SevenNet-l3i5+D3(BJ) (machine-learned potential) gives the point defect v_{S}⁰ (site 2 of 7) in a sheet of ordered HfS1.75Se0.25 (36 atoms per supercell, pure elements as reference) an E_form of 2.69 eV.
rVV10 gives the point defect Zn_{Sn}⁰ in CdSnZn2O4 in No. 6 (32 atoms per supercell, pure elements as reference) (remark: doubtful: a label or description may not fit the structure that was computed) an E_form of 0.68 eV.
DFT (r2SCAN) predicts that the point defect Cu_{i}⁰ in H4MnO2Cl2 in No. 12 (36 atoms per supercell, pure elements as reference) (remark: not the ground state) has an E_form of 3.44 eV.
DFT (r2SCAN) gives the point defect Au_{In}⁰ in ordered AuIn0.5Al1.5 in No. 115 (24 atoms per supercell, pure elements as reference) an E_form of 0.40 eV.
DFT (r2SCAN) predicts that the point defect v_{As}⁰ (site 2 of 6) in In8PAs6Sb in No. 8 (32 atoms per supercell, pure elements as reference) has an E_form of 2.69 eV.
r2SCAN+D3(BJ)-ATM gives the point defect Rh_{Ir}⁰ in Ir4Rh5 in No. 139 (in the rhodium-rich limit, using a cell of 27 atoms) an E_form of -0.05 eV.
vdW-DF gives a neutral Ge vacancy (site 3 of 4) in SnGe6Si in Amm2 (32-atom cell, from the pure elements) (remark: doubtful: it includes the strain energy of another functional's geometry) an E_form of 1.80 eV.
r2SCAN+D3(BJ)+SOC gives a neutral P vacancy (site 1 of 3) in CuGe2P3 in Cc (36-atom cell, from the pure elements) (remark: doubtful: it includes the strain energy of another functional's geometry) an E_form of 1.63 eV.
DFT (r2SCAN) gives the point defect v_{As}⁰ (site 2 of 2) in Sr8AuAs5 in No. 82 (28 atoms per supercell, pure elements as reference) an E_form of 3.46 eV.
hybrid DFT (HSE06) gives the point defect v_{Sb}⁰ in ordered InAs0.6Sb0.4 in No. 12 (30 atoms per supercell, pure elements as reference) (remark: doubtful: it includes the strain energy of another functional's geometry) an E_form of -0.26 eV.
DFT (PBEsol) gives the point defect Ca_{i}⁰ in Ca2BN in No. 12 (24 atoms per supercell, pure elements as reference) an E_form of 3.04 eV.
DFT (PBEsol) predicts that a neutral La interstitial in La2Pt6Pd2P in Cm (33-atom cell, from the pure elements) (remark: doubtful: the cell, or its vacuum, may be too small for this result) has an E_form of 2.00 eV.
r2SCAN+rVV10 gives the point defect Se_{Pt}⁰ (site 4 of 4) in Pt4SSe5Te2 in No. 1 (24 atoms per supercell, pure elements as reference) an E_form of 1.98 eV.
hybrid DFT (HSE06) predicts that the point defect v_{Y}⁰ in Mg8YZn4 in No. 12 (52 atoms per supercell, pure elements as reference) (remark: doubtful: it includes the strain energy of another functional's geometry) has an E_form of 2.35 eV.
hybrid DFT (HSE06) predicts that the point defect C_{N}⁰ (site 1 of 3) in Ta2V2CN3 in No. 156 (32 atoms per supercell, pure elements as reference) (remark: doubtful: it includes the strain energy of another functional's geometry) has an E_form of 1.49 eV.
AM05 predicts that a neutral N interstitial in Au6Si in P4/mmm (28-atom cell, Si-rich) (remark: doubtful: it includes the strain energy of another functional's geometry) has an E_form of 1.92 eV.
DFT (r2SCAN) predicts that the point defect N_{i}⁰ in Sr2Au in No. 140 (in the gold-rich limit, using a cell of 24 atoms) has an E_form of -1.38 eV.
hybrid DFT (HSE06) predicts that the point defect v_{Mo}⁰ (next to 8 Mo) in ordered W0.375Mo0.625 in No. 229 (in the tungsten-rich limit, using a cell of 32 atoms) (remark: doubtful: it includes the strain energy of another functional's geometry) has an E_form of 3.95 eV.
optB88-vdW predicts that the point defect H_{i}⁰ in Ag2SnGeBr6 in No. 146 (40 atoms per supercell, pure elements as reference) (remark: doubtful: it includes the strain energy of another functional's geometry) has an E_form of 1.27 eV.
DFT (r2SCAN) predicts that the point defect v_{Ga}⁰ in Ti5GaSb2 in No. 140 (32 atoms per supercell, pure elements as reference) has an E_form of 3.47 eV.
rVV10 predicts that the point defect Se_{Ga}⁰ (site 1 of 4) in Ga4Al4Se7S in No. 156 (48 atoms per supercell, pure elements as reference) has an E_form of 2.30 eV.
WC gives a neutral Zn vacancy (site 2 of 2) in HgZn2S3 in R3 (24-atom cell, from the pure elements) (remark: doubtful: it includes the strain energy of another functional's geometry) an E_form of 3.72 eV.
hybrid DFT (HSE06) gives the point defect v_{Ni}⁰ (10-fold site) in Ni5GeAs in No. 123 (28 atoms per supercell, pure elements as reference) (remark: doubtful: it includes the strain energy of another functional's geometry) an E_form of 0.88 eV.
r2SCAN-L predicts that a neutral Te vacancy (next to 3 Mg and 1 Zn) in MgBeZn2Te4 in P3m1 (32-atom cell, from the pure elements) (remark: doubtful: it includes the strain energy of another functional's geometry) has an E_form of 3.24 eV.
DFT (PBEsol) predicts that a neutral P vacancy in KBPO4F in Cc (48-atom cell, from the pure elements) has an E_form of 11.44 eV.
mBEEF predicts that a neutral Zn vacancy (site 2 of 7) in HgZn7S8 in P3m1 (48-atom cell, from the pure elements) (remark: doubtful: it includes the strain energy of another functional's geometry) has an E_form of 4.15 eV.
SevenNet-0 (machine-learned potential) predicts that the point defect Pd_{In}⁰ in MnPd6In in No. 123 (32 atoms per supercell, pure elements as reference) has an E_form of 1.93 eV.
PET-OMat-S (machine-learned potential) gives the point defect v_{Sn}⁰ (site 1 of 2) in GeSi3C3Sn in No. 156 (48 atoms per supercell, pure elements as reference) an E_form of 3.84 eV.
DFT (PBEsol) predicts that the point defect Bi_{Hf}⁰ in Hf2Pt2InBi in No. 122 (24 atoms per supercell, pure elements as reference) has an E_form of 2.42 eV.
DFT (PBEsol) gives the point defect W_{Mo}⁰ in WMoCuAl5 in No. 123 (32 atoms per supercell, pure elements as reference) an E_form of 0.56 eV.
rev-vdW-DF2 gives a neutral Se vacancy (site 2 of 4) in Cd7HgS4Se4 in P1 (32-atom cell, from the pure elements) (remark: doubtful: it includes the strain energy of another functional's geometry) an E_form of 2.39 eV.
DFT (PBEsol) gives the point defect Ga_{As}⁰ (site 4 of 6) in In6GaPAs6 in No. 44 (28 atoms per supercell, pure elements as reference) an E_form of 1.72 eV.